DFT results

[GGA-PBEsol] wurtzite AlN with Ga on 16.7% of the cation sites, stress-free, one quasi-random Al40Ga8N48 cell (remark: the same calculation in r2SCAN+rVV10 missed its lab check): thickness-mode electromechanical coupling coefficient kt² = 5.7 %
[r2SCAN on PBEsol geometries] amorphous TiN, melt-quenched (remark: one sample is partly crystalline; a learned potential made the glass): Ti share of the Fermi-level PDOS (approx.) = 91 %, N share of the Fermi-level PDOS (approx.) = 9 %
[r2SCAN+rVV10] atomic N adsorbed on α-cristobalite SiO2(101) with 4.9 F per nm², coverage 0.61 per nm² (remark: at best metastable, as a reacted form is lower in r2SCAN+rVV10; a bond of the surface opens): adsorbate net charge from Bader analysis = -0.69 e, E_vac(after adsorption) − E_vac(before adsorption) = 0.01 eV, size of the Hirshfeld-partitioned spin moment on the adsorbed species = 0.67 μB
[PBE0-D3(BJ)//ωB97X-D3(BJ)] the gas-phase dissociative ionization e⁻ + HfF(NMe2)3 → HfF(NMe2)2⁺ + NMe2 + 2 e⁻ (remark: not checked against measurements): reaction threshold energy from thermochemistry at 0 K = 9.90 eV